First-principles data

Calculations on Be(C) in 4H-SiC (on the quasi-cubic site of C, net spin 1 μB at charge +3 and 0 μB at charge +2) with DFT-HSE06 (remark: it has rearranged away from the named sites; such values missed their lab check) yield a relaxation energy in charge state +3, from the equilibrium geometry of charge state +2 of 0.65 eV, a mean number of phonons emitted (Huang–Rhys factor) on relaxing in charge state +3 from the charge +2 geometry of 17, an effective mode energy in charge state +3, one-dimensional +3/+2 configuration coordinate of 34 meV, a relaxation energy in charge state +2, from the equilibrium geometry of charge state +3 of 0.69 eV, a mean number of phonons emitted (Huang–Rhys factor) on relaxing in charge state +2 from the charge +3 geometry of 15 and an effective mode energy in charge state +2, one-dimensional +3/+2 configuration coordinate of 41 meV.